Simulation summary

RPBE gives a Si dangling bond (three O back bonds) near the SiO₂/Si(001) interface (model 2) (2.6 Å into the amorphous SiO2 from interface 1, total charge 0, reaction: Si-Cl + H2O → Si-OH + HCl) (remark: one path at one site in one model; not checked against measurements) an E_rel of the initial state (ref. charge-neutral passivated site alone and free H₂O) of 0.26 eV, a transition-state energy relative to the isolated neutral passivated site and gas-phase H₂O of 1.51 eV and an energy of the final state with respect to the neutral passivated site alone and a free H₂O molecule of -0.33 eV.
HISS predicts that an As DB (neighbors: 2 Ga, 1 Al) near the Al₂O₃/GaAs(001) interface (As-terminated GaAs) (1.0 Å into the GaAs from interface 2, the lower As-terminated (001) face of GaAs against Al2O3, total charge 0, reaction: As-H + H2O → As-OH + H2) (remark: one path at one site in one model; not checked against measurements) has an E_rel of the initial state (ref. charge-neutral passivated site alone and free H₂O) of -0.02 eV and an energy of the final state with respect to the neutral passivated site alone and a free H₂O molecule of -0.19 eV.
HSE06 predicts that a threefold-coordinated Ge atom with one dangling bond and three Ge neighbours, near the interface between HfO₂ and Ge(001) (0.7 Å into the Ge from interface 2, the lower (001) face of Ge against HfO2, total charge 0, reaction: Ge-H + H2O → Ge-OH + H2) (remark: one path at one site in one model; may include a change elsewhere in the stack; not checked against measurements) has an E_rel of the initial state (ref. charge-neutral passivated site alone and free H₂O) of -0.14 eV, a transition-state energy relative to the isolated neutral passivated site and gas-phase H₂O of 1.38 eV and an energy of the final state with respect to the neutral passivated site alone and a free H₂O molecule of -0.28 eV.